Computed values

Compound	System	Method	Remark	Result
amorphous multicomponent oxide with In, Ga and Zn cations in a mole ratio of 1:1:2	O atom (bonded to 2 Ga and 1 Zn; to 1 In, 2 Ga and 1 Zn without the defect; 3.96 Å from the defect) at interstitial H (charge -1; as a hydroxyl; nearest metals Zn at 2.3 Å, Zn at 2.4 Å, In at 2.5 Å, Zn at 2.8 Å and Zn at 3.1 Å)	r²SCAN	such values missed their lab check; a learned potential made the glass; metals trap two of the electrons, and in HSE06 such forms are almost never as stable as charge +1	¹⁷O quadrupole coupling C_Q (eQV_zz/h) 4.69 MHz; electric field gradient asymmetry parameter 0.67
a-In-Ga-O (cation ratio In:Ga = 1:1)	O atom (bonded to 1 In and 3 Ga; 2.93 Å from the defect) at an O vacancy holding one H (charge -1; as H on metal; the missing O was bonded to 1 In and 2 Ga; nearest metals In at 1.5 Å, Ga at 1.7 Å, Ga at 2.7 Å, Ga at 3.5 Å and In at 3.7 Å)	HSE06 on r²SCAN geometries	such values missed their lab check; a learned potential made the glass; metals trap two of the electrons, and in HSE06 such forms are almost never as stable as charge +1	¹⁷O quadrupole coupling C_Q (eQV_zz/h) 2.46 MHz
a-InGaZnO₄	O atom (bonded to 1 In, 1 Ga and 1 Zn at 1.80 to 2.18 Å), melt-quench model no. 1, without defects	r²SCAN	such values missed their lab check; a learned potential made the glass	¹⁷O quadrupole coupling C_Q (eQV_zz/h) 4.64 MHz; electric field gradient asymmetry parameter 0.16
amorphous multicomponent oxide with In, Ga and Zn cations in a mole ratio of 4:1:1	O atom (neighbours In at 2.06 Å (which has 5 O), In at 2.11 Å (5 O), In at 2.12 Å (5 O); 2.57 Å from the defect) at an O vacancy holding one H (charge +1; as H on metal; the missing O was bonded to 2 In and 2 Ga; nearest metals Ga at 1.8 Å, Ga at 2.0 Å, In at 2.3 Å, In at 2.4 Å and Ga at 3.4 Å)	r²SCAN	such values missed their lab check; a learned potential made the glass	¹⁷O quadrupole coupling C_Q (eQV_zz/h) 4.67 MHz; electric field gradient asymmetry parameter 0.29
a-In-Ga-O (cation ratio In:Ga = 3:1)	O atom (of a hydroxyl; neighbours Ga at 1.92 Å (which has 3 O), In at 2.32 Å (6 O), In at 2.34 Å (6 O); H at 0.970 Å; 0.97 Å from the defect) at an O vacancy holding two H (charge +2; as one H on metal and a hydroxyl; the missing O was bonded to 2 In and 2 Ga; nearest metals Ga at 2.0 Å, In at 2.2 Å, Ga at 2.2 Å, In at 2.7 Å and Ga at 3.4 Å)	LAK on r²SCAN geometries	such values missed their lab check; a learned potential made the glass	¹⁷O quadrupole coupling C_Q (eQV_zz/h) -6.54 MHz; electric field gradient asymmetry parameter 0.64
amorphous multicomponent oxide with In, Ga and Zn cations in a mole ratio of 4:2:3	O atom (neighbours Ga at 1.89 Å (which has 5 O), In at 2.08 Å (6 O), In at 2.12 Å (6 O); 2.73 Å from the defect) at interstitial H (charge -1; as H on metal; nearest metals In at 1.7 Å, In at 2.4 Å, In at 3.1 Å, Zn at 3.3 Å and Zn at 3.6 Å)	r²SCAN	such values missed their lab check; a learned potential made the glass; usually not the lowest form at this charge	¹⁷O quadrupole coupling C_Q (eQV_zz/h) 3.39 MHz; electric field gradient asymmetry parameter 0.66
a-Ga-Zn-O (cation ratio Ga:Zn = 1:1)	O atom (bonded to 2 Ga and 1 Zn at 1.85 to 1.95 Å) (the higher in coupling of 2 such), melt-quench model no. 1, without defects	r²SCAN	such values missed their lab check; a learned potential made the glass	¹⁷O quadrupole coupling C_Q (eQV_zz/h) 4.02 MHz; electric field gradient asymmetry parameter 0.52
amorphous In-Ga-Zn oxide (In:Ga:Zn = 2:2:1)	O atom (bonded to 3 Ga; 3.92 Å from the defect) at interstitial H (charge +1; as a hydroxyl; nearest metals Ga at 2.3 Å, Zn at 2.5 Å, Zn at 2.9 Å, In at 3.0 Å and In at 3.1 Å)	r²SCAN	such values missed their lab check; a learned potential made the glass	¹⁷O quadrupole coupling C_Q (eQV_zz/h) 4.85 MHz; electric field gradient asymmetry parameter 0.46
amorphous In-Ga-Zn oxide (In:Ga:Zn = 3:1:2)	O atom (bonded to 2 In and 1 Ga; 3.41 Å from the defect) at interstitial H (charge -1; as a hydroxyl; nearest metals Ga at 2.4 Å, In at 2.6 Å, In at 2.7 Å, Zn at 3.3 Å and In at 3.6 Å)	r²SCAN	such values missed their lab check; a learned potential made the glass; it may ionize in a larger cell; metals trap two of the electrons, and in HSE06 such forms are almost never as stable as charge +1	¹⁷O quadrupole coupling C_Q (eQV_zz/h) 5.12 MHz; electric field gradient asymmetry parameter 0.18
amorphous In-Ga-Zn oxide (In:Ga:Zn = 5:1:6)	O atom (bonded to 2 In and 2 Zn at 2.04 to 2.29 Å), defect-free, quenched sample 3	HSE06 on r²SCAN geometries	such values missed their lab check; a learned potential made the glass	¹⁷O quadrupole coupling C_Q (eQV_zz/h) 4.06 MHz
a-In-Ga-O (cation ratio In:Ga = 1:5)	O atom (bonded to 3 Ga at 1.81 to 1.93 Å) (the lower in coupling of 2 such), melt-quench model no. 2, without defects	HSE06 on r²SCAN geometries	such values missed their lab check; a learned potential made the glass	¹⁷O quadrupole coupling C_Q (eQV_zz/h) 4.06 MHz
amorphous multicomponent oxide with In, Ga and Zn cations in a mole ratio of 2:1:1	O atom (bonded to 1 In and 2 Ga; 3.89 Å from the defect) at an O vacancy holding one H (charge +1; as H on metal; the missing O was bonded to 1 In, 1 Ga and 1 Zn; nearest metals Ga at 1.8 Å, In at 2.3 Å, Zn at 2.6 Å, Ga at 3.3 Å and Zn at 3.5 Å)	r²SCAN	such values missed their lab check; a learned potential made the glass	¹⁷O quadrupole coupling C_Q (eQV_zz/h) 5.03 MHz; electric field gradient asymmetry parameter 0.20